Task: estimate the HSE12s result for Hf2Zr4B3C (C2).
Answer: theoretical electronic band gap 0.00 eV

Task: estimate the DFT-PBEsol result for trigonal BaO2Zn (P3121, #152) (-3% uniaxial strain along [1-100]).
Answer: theoretical electronic band gap 2.37 eV

Q: What does SG4 give for orthorhombic In3SbSe2 (Immm, #71) (at 0.5 GPa)?
A: The theoretical electronic band gap is 0.00 eV.

Task: estimate the HISS result for Hf2Al (Amm2).
Answer: theoretical electronic band gap 0.00 eV